First-principles data

Within r2SCAN meta-GGA, Sr2CoRhIn4 [Amm2] is found to have a single-crystal elastic constant C11 of 90.2 GPa, a single-crystal elastic constant C12 of 54.4 GPa, a single-crystal elastic constant C13 of 24.9 GPa, a single-crystal elastic constant C22 of 81.2 GPa, a single-crystal elastic constant C23 of 33.6 GPa and a single-crystal elastic constant C33 of 56.6 GPa.
Within r2SCAN meta-GGA, Sr2Ga5Ge3 [P-4m2] is found to have a position of the reflectivity dip of 540 nm and a reflectance at the local minimum of the reflection spectrum of 58 %.